Simulation summary

compound; space group; functional; elastic tensor component C44 [GPa]; isotropic Poisson ratio (VRH); longitudinal wave speed c_L in a polycrystal [km/s]; polycrystalline shear wave velocity [km/s]; Debye temperature Θ_D from the average sound velocity [K]
Cu2ScGaO4; P-3m1; MACE-MPA-0 (machine-learned potential); 25.57; 0.344; 6.120; 2.984; 431.0